Crystal & Symmetry & Functional & Remark & Magnetic moment per atom [Bohr magnetons per atom] \\
\hline
MgRu & P4/mmm & r²SCAN & the magnetic order is undecided & 0.00 \\